DFT results

Ti3TeO5 (space group P31m) / HSE06+D3 / crystallographic density D_x 3.881 g/cm³ / average nearest-neighbor distance 2.039 Å / lattice constant a 5.332 Å / cell length c 6.104 Å / average of the 3 shortest interatomic distances from the Te site 2.768 Å